r²SCAN with semicore states run on amorphous InGaZnO4 of low density (4.75 g/cm³), O atom (bonded to 1 In, 1 Ga and 1 Zn at 1.88 to 2.30 Å), defect-free, quenched sample 8 (remark: such values missed their lab check; a learned potential made the glass) finished: quadrupole coupling C_Q of ¹⁷O = 5.10 MHz